First-principles data

1. YNb3O6 [P6322]: hybrid DFT (HSE06) theoretical band gap 2.20 eV
2. ReIr4 [I4/m], (231)-oriented surface: DFT (r2SCAN) work function φ 5.11 eV
3. LiYZr11O23 [P1]: DFT (r2SCAN) formation energy per atom -3.58 eV/atom
4. ZnTe2 [P-421m]: DD-RSH-CAM with spin-orbit coupling theoretical band gap 1.36 eV
5. Co2Ru [Cmcm]: DFT (r2SCAN) average volume per atom 11.6 Å^3/atom
6. LiGd2SiB3O10 [P21]: r2SCAN+U ΔSCF ΔE_Stokes(Ce³⁺) 0.20 eV
7. Mg2Sn3Se5S3 [P213]: r2SCAN+rVV10 formation energy per atom -0.79 eV/atom
8. ScTiSi [P-62m]: DFT (r2SCAN) formation energy per atom -0.67 eV/atom
9. FeZr6Br12 [R-3], (12-32)-oriented surface: r2SCAN+rVV10 surface formation energy 0.24 J/m^2
10. GaTeCl [Pnnm]: DFT (r2SCAN) magnetization M 0.00 Bohr magnetons per atom
11. B2AsP [P-4m2]: hybrid DFT (HSE06) theoretical band gap 1.80 eV
12. Ba2PtAu2 [Cmcm]: DFT (r2SCAN) theoretical density 9.69 g/cm3, energy above the convex hull of competing phases 44 meV atom⁻¹, atomization energy per atom 4.12 eV/atom, N(EF) 0.29 per eV per atom
13. PbBiTe2 [R-3m]: r2SCAN+rVV10 magnetization M 0.00 Bohr magnetons per atom
14. CaAlO(BO3) [Ccc2]: DFT (r2SCAN) rigidity modulus 30 GPa, Young's modulus (Y) 81 GPa
15. TmRhSn [P-62m]: DFT (r2SCAN) particle elongation (Gibbs–Wulff construction) 1, equilibrium morphology flatness 1.12, average surface energy of the equilibrium crystal shape 1.32 J/m^2, formation energy of a 5 nm nanoparticle -0.769 eV/atom, particle sphericity from the Wulff construction 0.95, area fraction of {0001} facets in the Wulff shape 0.0 %
16. GdBi23Se30S6 [Cm]: hybrid DFT (HSE06) theoretical band gap 0.70 eV
17. MgGa2S4 (magnesium gallium sulfide) [C2/c]: the study of doping limits (r2SCAN, against HSE06's band edges) n-type doping limit (E_CBM − EF) 0.68 eV, p-type Fermi-level pinning energy above the valence-band maximum 0.78 eV
18. RhIr(CN)4 [I4/m]: r2SCAN+rVV10 formation energy per atom 0.32 eV/atom
19. CrRhO3 [R-3], (0001)-oriented surface: r2SCAN+U surface formation energy 1.67 J/m^2
20. Ca12Te4O25 [P1]: DFT (r2SCAN) incompressibility 108 GPa
21. KNbO2 [P63/mmc]: r2SCANh formation energy per atom -2.33 eV/atom
22. MnRh2O4 [Fd-3m], (111) surface: the study of a molecule's splitting in DFT (r2SCAN, on a path from the gas that only a learned potential relaxed) (remark: on (111)) Ea(H2(g) dissociative adsorption, r2SCAN) 0 eV
23. ordered Rb0.5Na0.5SmO2 [P63/mmc]: DFT (r2SCAN) static dielectric constant for point-charge screening 15.3
24. Ta2O5 [C2221]: DFT (r2SCAN) theoretical band gap 3.49 eV; vs observed: Ta2O5 (phase not stated): band gap 4.2 eV (300 K)